Computed values

[HSE06 + one-dimensional multiphonon theory] monoclinic HfO2 in P21/c, Be on Hf's site, net spin 0 μB at charge 0 and 1 μB at charge -1, in a metastable form at charge -1 (remark: it has rearranged away from the named sites; the same atoms are lower as another defect; one charge is never the lowest (negative U); the carrier changes its orbital on the way; one vibration describes it poorly; from an extrapolated curve; such values missed their lab check badly, and real capture can be far faster): electron capture cross-section σ_n at 300 K via direct multiphonon emission, defect charge q = 0 before capture = 3.7e-17 cm², electron capture cross-section σ_n at 150 K via direct multiphonon emission, defect charge q = 0 before capture = 5.1e-17 cm², electron capture cross-section σ_n at 450 K via direct multiphonon emission, defect charge q = 0 before capture = 3.1e-17 cm², C_n (300 K, direct multiphonon capture, defect charge q = 0 before capture) = 3.4e-10 cm³/s, local Arrhenius activation energy of the electron-capture cross-section σ_n at about 300 K, trap charge 0 before capture = -0.01 eV